First-principles data

HfNAt (space group Pmmn) | rev-vdW-DF2 (remark: without LO-TO splitting) | highest phonon wavenumber at q = 0 (without LO–TO splitting): 650 cm⁻¹
NaKRbSb (space group No. 164) | PET-MAD-S 1.6+D3(BJ) (machine-learned potential) (remark: without LO-TO splitting) | highest phonon wavenumber at q = 0 (without LO–TO splitting): 152 cm⁻¹
BaMg2Si2O7 (space group C2/c) | r²SCAN (remark: without LO-TO splitting) | highest phonon wavenumber at q = 0 (without LO–TO splitting): 1042 cm⁻¹
TiHf2N (space group No. 65) | HSE06 (remark: without LO-TO splitting) | highest phonon wavenumber at q = 0 (without LO–TO splitting): 681 cm⁻¹